## iridium trioxide (R$\bar{3}$c)
r²SCAN results
formation energy: -0.61 eV/atom

## intermetallic Hf$_2$ZrCu (P4/mmm)
GGA-PBEsol results
formation energy: -0.09 eV/atom

## intermetallic NiPt$_5$Cu$_4$Ga$_2$ (C2/m)
HSE results
formation energy: -0.45 eV/atom

## Ti$_3$Au$_2$NiGaAl$_2$ (Amm2)
mBEEF results
remark: doubtful: it includes the strain energy of another functional's geometry
formation energy: -0.63 eV/atom